{"formula": "interstitial O near the interface of amorphous HfO2 on amorphous InGaZn4O7", "case": "1.2 Å into the amorphous HfO2 from interface 1, bonded to 2 O at charge +2, bonded to 2 Hf + 1 Zn at charge -2", "xc": "HISS", "remark": "one site in one model; a metastable level in HSE06; includes a wider rearrangement of the stack; the defect moves or rebonds away from this site; the same calculation in HSE06 missed its lab check", "transition level above valence band of amorphous InGaZn4O7 (-1/-2) [eV]": 2.20}
{"formula": "O vacancy near the amorphous Al2O3/amorphous InGaZn4O7 interface", "case": "0.1 Å deep in a-Al2O3, measured from interface 1", "xc": "TASK", "remark": "one site in one model; one charge is only metastable; a nearby site is lower; a lower state of another sort isn't counted; a lower structure may be missing; the same calculation in HSE06 missed its lab check", "transition level above valence band of amorphous InGaZn4O7 (+2/+1) [eV]": 2.64}